Computed values

- interstitial H near the HfO2/Ge(001) interface, 0.4 Å into the Ge from interface 2, the lower (001) face of Ge against HfO2, bonded to 1 O at charge +1, bonded to 1 O at charge -1: DFT-r2SCAN (remark: one site in one model; one charge is only metastable; includes a wider rearrangement of the stack; the H stays a proton, with its electrons on the stack's own atoms; its depth differs with its charge; the same calculation in HSE06 missed its lab check) Fermi energy relative to the Ge VBM at which charge states +1 and -1 are equally stable 0.78 eV
- interstitial H near the GeO2/Ge(111) interface, depth of 2.2 Å in amorphous GeO2 from interface 1, 1 O neighbor(s) in charge state +1, 1 O neighbor(s) in charge state -1: HISS (remark: one site in one model; a metastable level in HSE06; includes a wider rearrangement of the stack; the H stays a proton, with its electrons on the stack's own atoms; the same calculation in HSE06 missed its lab check) Fermi energy relative to the Ge VBM at which charge states 0 and -1 are equally stable 0.83 eV
- O vacancy with added H near the Al2O3/Ge(001) interface, 0.4 Å deep in a-Al2O3 from interface 1 (top (001) surface of Ge): DFT-r2SCAN (remark: one site in one model; one charge is only metastable; includes a wider rearrangement of the stack; its rebonding leaves an atom further out short of a bond; the same calculation in HSE06 missed its lab check) Fermi energy relative to the Ge VBM at which charge states +1 and 0 are equally stable 0.88 eV, Fermi energy relative to the Ge VBM at which charge states +1 and -1 are equally stable 0.41 eV, Fermi energy relative to the Ge VBM at which charge states 0 and -1 are equally stable -0.06 eV
- interstitial H near the interface of SiO2 on Ge(001), 1.0 Å into the amorphous SiO2 from interface 2, bonded to 1 O at charge +1, bonded to 1 O at charge -1: TASK (remark: one site in one model; includes a wider rearrangement of the stack; the H stays a proton, with its electrons on the stack's own atoms; the same calculation in HSE06 missed its lab check) Fermi energy relative to the Ge VBM at which charge states 0 and -1 are equally stable 0.47 eV